First-principles data

clean Si(100)-p(2×2) surface with asymmetric dimers, Hf atom (bonded to 4 I, and to 2 Si of the surface) of intact adsorbed HfI4, θ = 0.85 nm⁻² / PBEsol ΔSCF on r2SCAN+rVV10 geometries (remark: its lab check passed, but had no case like this; its calibration, in a metal, may not carry over; less sure, as electrons probably drifted into a level that the hole pulls down; less sure for a transition metal in a compound) / core-level Hf 4f7/2 binding energy (from the vacuum level of the adsorbate-free surface, calibrated to one measured line) 20.68 eV
thermal atomic layer deposition of Al3Sc on the Al/Sc-terminated Al3Sc(111) surface with sequential ScI3 and Al(CH3CH(CH2)CH3)3 pulses, doses: 10 Pa for 2 s then 100 Pa for 10 s, with 5 s purges / a mean-field microkinetic model on rev-vdW-DF2 (worse than guessing on published processes) (remark: this model missed its lab check; by-products leave only because the model's crowding weakens their binding; the cycles deposit an excess of the co-reactant's metal, with solid C favoured; the co-reactant alone keeps depositing its own metal; growth may be false, as a reactant would probably just condense) / net Al growth per cycle (300 °C) 28000 atoms/nm² / net Sc growth per cycle (300 °C) 0.087 atoms/nm²
otherwise clean Si0.5Ge0.5(001)-(2×1) strained to the Si lattice constant (−2.0%), reaction H* + H* → H2(g) (recombinative desorption) at neighbouring atoms of two dimers in one row (Si-H and Ge-H), 2.36 nm² surface cell / HSE06-D3(BJ)//r2SCAN+rVV10 (remark: not checked against measurements; its electronic state is in doubt; one random arrangement of the alloy) / reaction energy (to the separated products) 1.28 eV / reaction energy (to the adsorbed products, before desorption) 1.51 eV
an interstitial O2 molecule in amorphous In-Ga-Zn oxide (In:Ga:Zn = 1:3:2), at a site beside a void where it rests at charge 0 as a triplet O2 molecule, with O bonded to no metal, and O bonded to no metal / HSE06 hybrid DFT (remark: a learned potential made the glass; not checked against measurements, and a related check on crystals missed; one site in one model) / effective correlation energy U -0.01 eV
SiH2Cl2 on unpassivated amorphous InGaZnO4, molecular adsorption, coverage 0.86 nm⁻² / r2SCAN+rVV10 (remark: one small patch, and a learned potential made the glass; at best metastable, as a reacted form is lower in r2SCAN+rVV10) / net Bader charge on the adsorbate 0.07 e / vacuum level shift on adsorption -0.80 eV
clean Ru(0001), C6H6 adsorbed, 10 Pa gas pressure, 1.01 nm² cell / transition-state theory on optB88-vdW//r2SCAN+rVV10 (remark: not checked against measurements) / log10 of the equilibrium fractional coverage by the intact molecule, ignoring reactions (250 °C) 0.0
AlN(0001) with three NH2 and one NH3 per four surface Al atoms, reaction N-H* + Hf(NMe2)4 → N-Hf(NMe2)3* + HNMe2 (Hf(NMe2)4 = tetrakis(dimethylamido)hafnium), 10 Pa gas pressure, 1.00 nm² cell / transition-state theory on r2SCAN+rVV10 (remark: this method missed its lab check on sticking probabilities; crowded by its periodic images; includes a surface proton's move; the polar slab has an unscreened field) / log10 of the net rate per site in s⁻¹, ignoring competing reactions (150 °C) -4.1 / log10 of the net rate per site in s⁻¹, ignoring competing reactions (250 °C) -4.2 / log10 of the net rate per site in s⁻¹, ignoring competing reactions (350 °C) -4.2 / log10 of the net rate per site in s⁻¹, ignoring competing reactions (450 °C) -4.1
aqueous cleavage of the Si-O bond of Si(OPO(OH)2)(OSiH3)2-OSiH3 (a cluster model of SiO2) by F⁻, associative pathway, 3 additional explicit waters, etchant concentration 1 mol/L / LC-ωPBE-D3(BJ)/SMD//B3LYP-D4 (remark: this method missed its lab check) / Gibbs energy barrier at 25 °C (largest rise from the reactants or any minimum reached first) 26.7 kJ/mol / log10 of the Eyring rate per bond in s⁻¹ (25 °C, 1 mol/L of etchant) 8.1
beta-Si3N4 [P63/m], interstitial Si, charge -2, atom: N with 3 Si at 1.67 to 1.79 Å, 2.9 Å from the defect / r2SCAN meta-GGA / Bader charge of N (ground state) -2.31 e / change in the Bader charge of N (from the perfect crystal) 0.00 e
second transition state in the aqueous cleavage of the Si-C bond of SiF3-CH(SiH3)2 (a cluster model of SiC or SiCO) by HF, 3 further explicit waters, etchant at 1 mol/L, associative path; at this point: Si-O forms, Si-C breaks and 2 H transfers / B3LYP-D4/C-PCM / Si-C distance (bond to the leaving group) 2.004 Å / magnitude of the imaginary frequency 1079 cm-1 / Si-O distance (forming bond) 3.092 Å / angle between the forming bond and the bond to the leaving group 58 degrees
a (001) superlattice of rock-salt MgO and BeO, 4 and 2 cation planes in turn, stress-free, space group Pmn21, pseudocubic axes a ≤ b, single domain at 0 K and fixed strain / r2SCAN+rVV10 with PBEsol's Born charges and ε∞ (remark: not checked against measurements; the rock-salt cell is probably only metastable; r2SCAN+rVV10 misses the rise in permittivity seen in real (Be,Mg)O films) / lowest principal static permittivity 10.2 / middle principal static permittivity 10.6 / highest principal static permittivity 12.0
aqueous conversion of [Zn(NH2OH)(OH)(H2O)4]⁺ (octahedral, singlet, ligand bound by 1 amine N, protonated at O on N) to [Zn(NH2OH)(OH)(H2O)2]⁺ (tetrahedral, singlet, ligand bound by 1 amine N, protonated at O on N), balanced by liquid water; ligand, in any protonation state: hydroxylamine / r2SCAN-D4/SMD//B3LYP-D4 with no outer waters (remark: not checked against measurements) / standard Gibbs energy change at 25 °C 14.3 kJ/mol
the reaction CH2CCCCH2* → CH2CC* + CH2C* on Sc/Si-terminated ScSi(010) (axes c < a < b) / RPBE//rev-vdW-DF2 (remark: not checked against measurements) / reaction energy (each species adsorbed separately) 0.38 eV
gas-phase electron–C2F5Br collision process yielding the C2F5⁺ fragment ion, a neutral Br atom and 2 free electrons, parent molecule: bromopentafluoroethane / r2SCAN-D4//ωB97X-D3(BJ) / thermochemical threshold energy at 0 K 12.14 eV
gaseous Hf(CF3)(OMe)2, name: dimethoxo(trifluoromethyl)hafnium / ωB97M-V//ωB97X-D3(BJ) (remark: not checked against measurements) / adiabatic ionization energy (the cation is rearranged) 4.75 eV
Ge dangling bond bonded to two Si atoms and one Ge atom near the interface between SiO2 and fully relaxed Si0.25Ge0.75(001), distance from interface 1 into the Si0.25Ge0.75: 0.9 Å / HSE06 hybrid DFT (remark: one site in one model; this method missed its lab check) / isotropic Ge-73 hyperfine coupling of the atom with the most spin (charge state 0) -133.9 MHz